Simulation summary

compound & symmetry & method & σ$_{abs}$/V for a small spherical nanoparticle in water at λ = 400–700 nm [μm²/μm³] & σ$_{abs}$/V for a small spherical nanoparticle in water at λ = 700–1350 nm [μm²/μm³] \\
\hline
ErCoIn5 & P4/mmm & r²SCAN & 10 & 4.7 \\
orthorhombic intermetallic Cu$_5$AgAu$_6$ & Immm, #71 & r²SCAN & 30 & 1.3 \\
cubic gadolinium arsenide & Fm$\bar{3}$m, #225 & r²SCAN+rVV10 & 12 & 4.5 \\
tetragonal Ca$_2$Ir$_4$GaP$_3$ (calcium iridium gallium phosphide) & P$\bar{4}$m2, #115 & r²SCAN & 19 & 5.3 \\
orthorhombic intermetallic MgHfZn$_3$ & Cmcm, #63 & r²SCAN & 14 & 4.4 \\
Sc2ZnGe2 & P4/mbm & r²SCAN & 11 & 5.6 \\
orthorhombic intermetallic Mg$_2$Hf$_3$Ag$_2$ & Cmmm, #65 & r²SCAN & 14 & 4.2 \\
tetragonal intermetallic Ca$_3$ScIn$_{12}$ & P4/mmm, #123 & r²SCAN & 12 & 2.2 \\
tetragonal intermetallic ZnGa$_2$Al & P4/mmm, #123 & r²SCAN & 2.2 & 0.90 \\
tetragonal PtInSb (platinum indium antimonide) & P4/nmm, #129 & r²SCAN & 15 & 6.1 \\
monoclinic intermetallic Ni$_4$ZnSn & C2/m, #12 & r²SCAN & 23 & 5.8 \\
orthorhombic intermetallic Y$_2$PtCu & Pmc2$_1$, #26 & r²SCAN & 23 & 5.5 \\
tetragonal LaYSbO$_2$ & I4mm, #107 & r²SCAN & 13 & 20 \\
rhombohedral intermetallic LaTa$_2$Ni$_9$ & R$\bar{3}$m, #166 & r²SCAN & 14 & 2.9 \\
tetragonal Sr$_2$SnGe$_2$ (strontium tin germanide) & P4/mbm, #127 & r²SCAN & 17 & 8.1 \\
HfNbCN & R3m & r²SCAN & 30 & 4.1 \\
orthorhombic intermetallic Mg$_2$CuAg$_5$ & Pbam, #55 & r²SCAN & 28 & 0.51 \\
orthorhombic intermetallic Zr$_2$Al$_3$ & Fdd2, #43 & r²SCAN & 14 & 5.0 \\
tetragonal intermetallic Sc$_2$RhAl & P4/mmm, #123 & r²SCAN & 16 & 6.3 \\
hexagonal Cr$_2$CAs & P6$_3$/mmc, #194 & r²SCAN & 12 & 3.5 \\
WRh3 & Pmmn & r²SCAN & 6.1 & 2.9 \\
orthorhombic intermetallic Ti$_2$TaIr$_3$ & Pmma, #51 & r²SCAN & 9.1 & 4.0 \\
tetragonal intermetallic TiNbIn$_2$ & P4/mmm, #123 & r²SCAN & 15 & 6.3 \\
hexagonal MgV$_6$Ge$_6$ (magnesium vanadium germanide) & P6/mmm, #191 & r²SCAN & 13 & 5.7 \\
cubic YNi$_7$O$_{12}$ (yttrium nickel oxide) & Im$\bar{3}$, #204 & r²SCAN+U & 21 & 13 \\
orthorhombic Pt$_3$Ge (platinum germanide) & Imma, #74 & r²SCAN & 10 & 2.8 \\
Rh4Sn5 & Fmmm & r²SCAN & 15 & 3.4 \\
hexagonal Y$_4$SnC$_2$S & P$\bar{6}$m2, #187 & r²SCAN & 21 & 5.4 \\
cubic CuIn$_2$S$_4$ (copper indium sulfide) & Fd$\bar{3}$m, #227 & r²SCAN & 3.2 & 20 \\
tetragonal Sr$_2$Pt$_4$Zn$_3$Sb (strontium platinum zinc antimonide) & P$\bar{4}$m2, #115 & r²SCAN & 23 & 5.0 \\
rhombohedral intermetallic Ba$_2$RuCuGa$_6$ & R$\bar{3}$m, #166 & r²SCAN & 16 & 5.9 \\
Sc6TcTl2 & P-62m & r²SCAN & 16 & 6.2 \\